Computed values

1. Ge₃Si (P3̄m1, #164): DFT-PBEsol formation enthalpy 0.0 eV/atom